Computed values

compound; space group; system; theory; remark; maximum displacement of a host atom from its unrelaxed position [Å]
Y6Au5Sn; Cmmm; neutral Y interstitial, 36-atom cell; r²SCAN; -; 1.376
Au5Cu7; C2/m; neutral O interstitial, 36-atom cell; r²SCAN; -; 0.426
Ba3As2P; P-62m, No. 189; neutral point defect H_{i}, 36-atom cell; r²SCAN; -; 0.171
SnGe2C; P-6m2; neutral Ge vacancy (next to 1 C), 32-atom cell; r²SCAN; -; 0.284
HfTiSe4; Imma; neutral Se interstitial, 24-atom cell; r²SCAN; -; 0.136
Sr3GeO; Imma, No. 74; neutral point defect O_{i}, 30-atom cell; r²SCAN; -; 0.646
TiZr2GeO8; I-4, No. 82; neutral point defect O_{i}, 24-atom cell; HSE06; -; 0.883
Rh7Ta; Fm-3m, No. 225; neutral point defect O_{i}, 32-atom cell; r²SCAN; -; 0.273
TaHf4Se10; P-3m1, No. 164; neutral point defect F_{i}, 45-atom cell; r2SCAN+D3(BJ); -; 0.517
SnZn2SiAs4; I-42m, No. 121; neutral point defect Si_{i}, 32-atom cell; r²SCAN; doubtful: the cell, or its vacuum, may be too small for this result; 1.417
AlTi3O; Cmcm, No. 63; neutral point defect Va_{Ti} (15-fold site), 30-atom cell; r²SCAN; -; 0.091
CoIrLaO6; P312, No. 149; neutral point defect H_{i}, 27-atom cell; r²SCAN; -; 0.241